Computed values

[ωB97M-V//r²SCAN+rVV10] BCl3 adsorbed on chlorinated α-Al2O3(0001), with 5.1 terminal Cl and 5.1 bridging OH per nm², coverage 0.73 per nm², intact (remark: not checked against measurements): adsorption energy (negative if bound) = -0.24 eV
[rev-vdW-DF2//r²SCAN+rVV10] HNMe2 adsorbed on AlN(0001), with three F for every four top Al atoms, molecular adsorbate, areal density 1.00 nm⁻² (remark: not checked against measurements; the slab has an unscreened polarization field; a bond of the surface opens): adsorption energy (negative if bound) = -2.28 eV
[rev-vdW-DF2] SiCl4 on δ-Ni2Si(100) in the b < a < c setting, Ni-terminated, precovered with PF3 (2.9 nm⁻²), lateral cell area: 1.05 nm² (remark: this method missed its lab check on clean surfaces): adsorption energy E_ads (negative = bound) = -0.69 eV, change in adsorbate binding energy from the clean surface (positive = weakened, negative = strengthened) = 0.26 eV
[r²SCAN+rVV10//rev-vdW-DF2] Ru(cymene)(tmm) adsorbed on Ru(0001) precovered with 3.8 NH per nm², 1.59 nm² cell, cymene: p-cymene, tmm: trimethylenemethane (remark: the same calculation in rev-vdW-DF2 missed its lab check on clean surfaces): adsorption energy E_ads (negative = bound) = -1.40 eV, change in adsorbate binding energy from the clean surface (positive = weakened, negative = strengthened) = 0.88 eV
[optB88-vdW//rev-vdW-DF2] MoF5 adsorbed on Mo(110) precovered with 10.7 Si per nm², 1.12 nm² cell (remark: the same calculation in rev-vdW-DF2 missed its lab check on clean surfaces; a ligand has nearly left the adsorbed molecule): adsorption energy E_ads (negative = bound) = -2.55 eV
[ωB97M-V//r²SCAN+rVV10] hexafluorobutadiene adsorbed on bare β-Si3N4(0001), molecular adsorbate, areal density 0.67 nm⁻² (remark: not checked against measurements; the surface is metastable, as it has a lower form; at best metastable, as a reacted form is lower in r2SCAN+rVV10): adsorption energy (negative if bound) = -3.21 eV
[rev-vdW-DF2] atomic chlorine on the silicon-terminated (112) face of tetragonal MoSi2 precovered with fluorine at 14.5 atoms/nm², lateral cell area: 1.24 nm² (remark: this method missed its lab check on clean surfaces; the surface itself rearranges; the layer rearranges into a higher form than its reference, and a lower one may exist; the layer has a lower arrangement that the search missed; may include a further rebuilding of the surface): adsorption energy E_ads (negative = bound) = -3.02 eV, change in adsorbate binding energy from the clean surface (positive = weakened, negative = strengthened) = 0.76 eV
[optB88-vdW//rev-vdW-DF2] H2O2 adsorbed on PF3-precovered Ir(111) with 2.9 PF3 per nm², lateral cell area: 1.03 nm² (remark: the same calculation in rev-vdW-DF2 missed its lab check on clean surfaces): adsorption energy E_ads (negative = bound) = -0.73 eV, change in adsorbate binding energy from the clean surface (positive = weakened, negative = strengthened) = -0.06 eV
[RPBE-D3//r²SCAN+rVV10] AsH3 adsorbed on hydroxylated monoclinic HfO2(-111), with 2.3 terminal OH, 2.3 bridging OH and 2.3 H2O per nm², molecular adsorbate, areal density 0.76 nm⁻² (remark: not checked against measurements): adsorption energy (negative if bound) = -0.45 eV
[rev-vdW-DF2] CH3CHCH2(ads) on the mixed Si–Ti termination of C54-TiSi2(131) (unit cell edges a < b < c) (remark: this method missed its lab check): adsorption energy E_ads (negative = bound) = -1.30 eV, formation energy ΔEf with respect to gaseous CH4 and H2 = 1.54 eV
[RPBE-D3//r²SCAN+rVV10] ZrCp(NMe2)3 adsorbed on Si(111), with one Cl on each top Si atom, molecular adsorbate, areal density 0.87 nm⁻² (remark: not checked against measurements; the gap nearly closes, so it's sensitive to the cell and method): adsorption energy (negative if bound) = -0.58 eV
[r²SCAN+rVV10//rev-vdW-DF2] PF3(ads) on (Al,Rh)-terminated RhAl(110) with preadsorbed Al (11.9 nm⁻²), lateral cell area: 1.01 nm² (remark: the same calculation in rev-vdW-DF2 missed its lab check on clean surfaces): adsorption energy E_ads (negative = bound) = -0.57 eV, change in adsorbate binding energy from the clean surface (positive = weakened, negative = strengthened) = 1.57 eV
[RPBE//rev-vdW-DF2] Ni(EtCp)2 adsorbed on Al/Ni-terminated NiAl(110) precovered with 11.0 H per nm², lateral cell area: 1.64 nm² (remark: the same calculation in rev-vdW-DF2 missed its lab check on clean surfaces): adsorption energy E_ads (negative = bound) = 0.27 eV, change in adsorbate binding energy from the clean surface (positive = weakened, negative = strengthened) = 0.10 eV
[HSE06-D3//r²SCAN+rVV10] Ti(OiPr)4 adsorbed on fluorinated rutile TiO2(110), with 5.2 terminal F and 5.2 bridging F per nm², molecular adsorbate, areal density 0.65 nm⁻² (remark: not checked against measurements; partly dissociated, with a bond stretched by over 18%; depends on the slab's thickness; the surface is metastable, as it has a lower form; at best metastable, as a reacted form is lower in r2SCAN+rVV10): adsorption energy (negative if bound) = -0.95 eV
[r²SCAN+rVV10//rev-vdW-DF2] Ru(EtCp)2 adsorbed on Al-terminated RuAl(100) precovered with 1.9 (EtCp) per nm², 1.61 nm² cell (remark: the same calculation in rev-vdW-DF2 missed its lab check on clean surfaces; the layer has a lower arrangement that the search missed): adsorption energy E_ads (negative = bound) = -0.94 eV, change in adsorbate binding energy from the clean surface (positive = weakened, negative = strengthened) = -0.15 eV
[rev-vdW-DF2] SiCl4_ad on the mixed Co–Si termination of CoSi(100) already covered by Si adatoms at an areal density of 13.7 nm⁻², lateral cell area: 1.17 nm² (remark: this method missed its lab check on clean surfaces): adsorption energy E_ads (negative = bound) = -0.44 eV
[RPBE//rev-vdW-DF2] SiH3N(CH3)2 adsorbed on Si-terminated IrSi(011) (axes b < a < c) precovered with 2.5 CH2CHCH2 per nm², lateral cell area: 1.57 nm² (remark: the same calculation in rev-vdW-DF2 missed its lab check on clean surfaces; the layer rearranges into a higher form than its reference, and a lower one may exist; it may split as it lands): adsorption energy E_ads (negative = bound) = 1.34 eV
[rev-vdW-DF2//r²SCAN+rVV10] iPrOH adsorbed on Ge(100)-(2×1), with one OH and one H on each dimer, and every OH on the same side of the row, molecular adsorbate, areal density 0.78 nm⁻² (remark: not checked against measurements): adsorption energy (negative if bound) = -0.82 eV
[RPBE//rev-vdW-DF2] RhCl(PF3)2 adsorbed on Rh(111) precovered with 7.6 CO per nm², 1.57 nm² cell (remark: the same calculation in rev-vdW-DF2 missed its lab check on clean surfaces): adsorption energy E_ads (negative = bound) = 0.10 eV
[optB88-vdW//rev-vdW-DF2] Al(CH3)2Cl/IrAl(110) adsorption system (Al/Ir-terminated, 2.9 CH2CHCH2/nm² preadsorbed), lateral cell area: 1.02 nm² (remark: the same calculation in rev-vdW-DF2 missed its lab check on clean surfaces): adsorption energy E_ads (negative = bound) = -1.73 eV, change in adsorbate binding energy from the clean surface (positive = weakened, negative = strengthened) = 0.13 eV
[HSE06-D3//r²SCAN+rVV10] PH3 adsorbed on hydroxylated tetragonal SrTiO3(001), SrO-terminated, with 3.3 OH bridging two Sr and 3.3 lattice OH per nm², molecular adsorbate, areal density 0.83 nm⁻² (remark: not checked against measurements; the real surface's reconstruction is left out; the surface is metastable, as it has a lower form): adsorption energy (negative if bound) = -0.51 eV
[rev-vdW-DF2] surface-bound AlI on aluminum-terminated Ni2Al3(10-11) (remark: this method missed its lab check): adsorption energy E_ads (negative = bound) = -2.33 eV, formation energy relative to Al(s), HI(g) and H2(g) = -1.84 eV
[HSE06-D3//r²SCAN+rVV10] SiMe3Cl adsorbed on α-cristobalite SiO2(101) with 4.9 Si-H per nm², molecular adsorbate, areal density 0.61 nm⁻² (remark: not checked against measurements): adsorption energy (negative if bound) = -0.44 eV
[HSE06-D3//r²SCAN+rVV10] SiHMe3 adsorbed on hydroxylated bixbyite Y2O3(111), with 3.1 bridging OH per nm², coverage 0.52 per nm², intact (remark: not checked against measurements; at best metastable, as a reacted form is lower in r2SCAN+rVV10): adsorption energy (negative if bound) = -0.86 eV
[optB88-vdW//rev-vdW-DF2] SiI3OCH(CH2N(CH3)2)(CH3) adsorbed on Ni/Si-terminated NiSi(111) precovered with 10.4 O per nm², 1.54 nm² cell (remark: the same calculation in rev-vdW-DF2 missed its lab check on clean surfaces; the surface itself rearranges; the layer rearranges into a lower form than its reference; an adsorbed state may be short-lived; the layer has a lower arrangement that the search missed; may include a further rebuilding of the surface): adsorption energy E_ads (negative = bound) = -2.58 eV
[rev-vdW-DF2] SiH3N(CH3)2 adsorbed on Si-terminated Mo3Si(110) precovered with 7.4 Br per nm², lateral cell area: 1.35 nm² (remark: this method missed its lab check on clean surfaces): adsorption energy E_ads (negative = bound) = -0.43 eV
[rev-vdW-DF2] AlI3 adsorbed on Al-terminated θ-CuAl2(001) precovered with 6.8 I per nm², 1.46 nm² cell (remark: this method missed its lab check on clean surfaces; the surface itself rearranges): adsorption energy E_ads (negative = bound) = -0.52 eV
[rev-vdW-DF2] H2 adsorbed on Si-terminated NiSi2(111) precovered with 13.0 Ni per nm², lateral cell area: 1.15 nm² (remark: this method missed its lab check on clean surfaces): adsorption energy E_ads (negative = bound) = -0.51 eV
[RPBE//rev-vdW-DF2] Al(CH3)2Cl on the (001) face of Al/Cu-terminated η2-CuAl in the b < c < a setting (remark: the same calculation in rev-vdW-DF2 missed its lab check): adsorption energy E_ads (negative = bound) = -0.77 eV, formation energy relative to Al(s), CH4(g), HCl(g) and H2(g) = -0.52 eV
[ωB97M-V//r²SCAN+rVV10] Si2Cl6 on the (111) face of fluorinated bixbyite In2O3 with 3.4 bridging F/nm², molecular adsorbate, areal density 0.56 nm⁻² (remark: not checked against measurements; at best metastable, as a reacted form is lower in r2SCAN+rVV10; a bond of the surface opens): adsorption energy (negative if bound) = -1.47 eV
[ωB97M-V//r²SCAN+rVV10] O2 adsorbed on InP(100)-(2×2), ending in P dimers with one H each, molecular adsorbate, areal density 0.72 nm⁻² (remark: not checked against measurements; a bond of the surface opens): adsorption energy (negative if bound) = -1.57 eV
[HSE06-D3//r²SCAN+rVV10] acetic acid adsorbed on GaN(10-10), with one OH on each top Ga and one H on each top N, molecular adsorbate, areal density 1.01 nm⁻² (remark: not checked against measurements): adsorption energy (negative if bound) = -0.95 eV